DFT results

At the HISS level, HfSnO4 (space group C2/m) shows a calculated minimum vertical band gap of 5.861 eV.